Computed values

formula; system; method; remark; result
beta-gallium oxide; Mg atom occupying a Ga lattice site, on Ga bonded to 6 O at 2.00 Å on average, magnetization 2 μB per cell at charge +1 and 1 μB per cell at charge 0, not the lowest-energy form at charge 0; DD-r2SCAN; "from an extrapolated curve; such values missed their lab check"; "relaxation energy (charge +1, from the geometry of charge 0) 1.28 eV; Huang Rhys factor (charge +1, from the geometry of charge 0) 34"
cubic scandium oxide; vacancy-Cl pair (V_O–Cl_O), in the energetically most favorable arrangement on its migration route; r2SCAN; "a rival form or path lies close; not checked against measurements"; "relaxation volume (charge +3, Fermi level at the valence band top) 13.5 Å³; relaxation volume (charge +3, Fermi level at the conduction band bottom) 17.5 Å³"
HNMe2 adsorbed on β-Si3N4(0001) with 6.0 F and 6.0 NH per nm²; coverage 0.67 × 10¹⁴ cm⁻², molecular state; r2SCAN+rVV10; -; "net Bader charge on the adsorbate 0.06 e; vacuum level shift on adsorption -0.34 eV"
electron-impact cracking of CH2SiH3 gas to SiH2CH2⁺ + H + 2e⁻; parent molecule: silylmethyl radical; r2SCAN-D4//ωB97X-D3(BJ); not checked against measurements; thermochemical threshold energy at 0 K 11.11 eV